* MgGaMoO4 in #74, (001) facet, Mg2O4-terminated, with Ga beneath, from the bulk band edges: hybrid DFT (HSE06) ionisation energy 5.5 eV
* PdSeO4 in C2/c, (11-1) surface, ending in SeO2 over O, from the bulk band edges: DFT (r2SCAN) ionisation energy 7.2 eV
* spinel Co3S4, (311) facet, terminated by 3 S, with S beneath, from the bulk band edges: DFT (r2SCAN) ionisation energy 5.8 eV
* ordered Hg0.5Cd0.5Te in #31, (100) facet, HgCdTe2-terminated, with HgCdTe2 beneath, from the bulk band edges: r²SCAN+rVV10 ionisation energy 5.2 eV
* BaMnFeF7 in #14, (10-2) facet, F-terminated, with F, F and F beneath, from the bulk band edges: hybrid DFT (HSE06) ionisation energy 7.2 eV
* Mg3BiSb in #156, (10-11) facet, Mg-terminated, with Sb beneath, from the bulk band edges: hybrid DFT (HSE06) ionisation energy 3.7 eV
* Ag2ZnGeTe4 in I-4, (110) surface, ending in Te over AgZn, from the bulk band edges: r²SCAN+rVV10 ionisation energy 5.6 eV
* Ba2P2TeO9 in #2, (001) facet, Te-terminated, with O beneath, from the bulk band edges: DFT (r2SCAN) ionisation energy 6.2 eV